DFT results

When ordered Sr1.25Ca0.75Ni (space group P1, triclinic) is calculated with HSE06 (remark: doubtful: it includes the strain energy of another functional's geometry), the energy of mixing from Ca2Ni and Sr2Ni in the C2/m structure is 6.102 meV/atom.